regular Si–Si bond with 2 extra F near the interface of SiO$_2$ on Si$_{0.75}$Ge$_{0.25}$(001) strained to the silicon lattice, in the Si$_{0.75}$Ge$_{0.25}$, 1.5 Å away from interface 1 | r2SCAN (remark: one site in one model; shallow levels aren't counted; includes a wider rearrangement of the stack; its depth differs with its charge) | stable charge across the gap of Si0.75Ge0.25 0.00 e